DFT results

[rev-vdW-DF2] SiH3Cl adsorbed on Ni-terminated δ-Ni2Si(100) (axes b < a < c) precovered with 22.9 Ni per nm², surface cell area 1.05 nm² (remark: this method missed its lab check on clean surfaces; an adsorbed state may be short-lived; it may split as it lands): surface binding energy of the adsorbate, Eb (negative if bound) = -1.84 eV, change in adsorption energy relative to the clean surface (positive = weaker binding) = 0.01 eV
[rev-vdW-DF2] SiH2Cl2 adsorbed on Si-terminated CoSi2(111) precovered with 3.6 CO per nm², 1.12 nm² cell (remark: this method missed its lab check on clean surfaces): surface binding energy of the adsorbate, Eb (negative if bound) = -0.45 eV, change in adsorption energy relative to the clean surface (positive = weaker binding) = -0.10 eV